Computed values

compound	space group	system	method	remark	result
monoclinic Sc5SiSe4S	C2/m, #12	-3% (001) biaxial strain	PET-OMAD-S (machine-learned potential)	-	ΔE vs. the undeformed cell 20.45 meV/atom; ⟨σ_∥⟩ (tension positive) -5.530 GPa
InAl3Sb2As2	R3m	-2.25% biaxial strain in the (0001) plane	DFT (PBEsol)	-	ΔE vs. the undeformed cell 10.33 meV/atom; ⟨σ_∥⟩ (tension positive) -2.684 GPa
rhombohedral Na2ZrSeO6	R-3, #148	+2% (0001) biaxial strain	DFT (PBEsol)	-	ΔE vs. the undeformed cell 7.593 meV/atom; ⟨σ_∥⟩ (tension positive) 5.667 GPa
orthorhombic AgSbSe	Pnma, #62	+0.8% uniaxial strain parallel to [001]	DFT (PBEsol)	-	ΔE vs. the undeformed cell 0.137 meV/atom; uniaxial stress σ (positive in tension) 0.199 GPa
rhombohedral Cd7HgS7Se	R3m, #160	+2% uniaxial strain parallel to [0001]	DFT (PBEsol)	-	ΔE vs. the undeformed cell 1.987 meV/atom; uniaxial stress σ (positive in tension) 1.378 GPa
rhombohedral Rb2Sn2O3	R-3m, #166	+3.6% shear deformation between [1-100] and [0001]	optB88-vdW	-	ΔE vs. the undeformed cell 1.352 meV/atom; shear stress component 0.479 GPa
monoclinic Na5HF4	C2/m, #12	+1% (010) biaxial strain	DFT (PBEsol)	-	ΔE vs. the undeformed cell 0.391 meV/atom; ⟨σ_∥⟩ (tension positive) 0.874 GPa
orthorhombic Ba2SrTi3O9	Amm2, #38	-3% (010) biaxial strain	rigid-ion Morse (force field)	doubtful	ΔE vs. the undeformed cell 26.14 meV/atom; ⟨σ_∥⟩ (tension positive) -11.63 GPa
chalcopyrite magnesium silicon nitride	I-42d, #122	+1.2% (001) biaxial strain	PET-OMAD-S (machine-learned potential)	-	ΔE vs. the undeformed cell 1.550 meV/atom; ⟨σ_∥⟩ (tension positive) 1.857 GPa
orthorhombic CaIrPb2	Cmcm, #63	-1% (001) biaxial strain	PET-OMAD-S (machine-learned potential)	-	ΔE vs. the undeformed cell 1.179 meV/atom; ⟨σ_∥⟩ (tension positive) -0.805 GPa
rhombohedral graphite (carbon)	R-3m, #166	+1.2% uniaxial strain parallel to [1-100]	rev-vdW-DF2	-	ΔE vs. the undeformed cell 3.876 meV/atom; uniaxial stress σ (positive in tension) 11.95 GPa
tetragonal BaCu2P2	P4/nmm, #129	+1.5% (001) biaxial strain	DFT (r2SCAN)	doubtful	ΔE vs. the undeformed cell 3.478 meV/atom